DFT results

According to MACE-MPA-0 (machine-learned potential), the neutral Tl vacancy (V_Tl) in TlGeI3 (space group #62) (40-atom host supercell, chemical potentials taken from the elemental phases) has a formation energy E_f of 1.04 eV. According to HSE06, a (001) film of AuBiO2 (about 12 Å thick (on the ordered crystal's own axes)) has a valence band maximum below the vacuum level of 5.26 eV. According to HISS, a NiRu3(11-20) slab (space group #187) (8.0 Å thick film) has a vacuum work function of 4.36 eV. According to PBEsol, Pd7V5 (space group #12) has a bulk modulus B_0 of 220 GPa.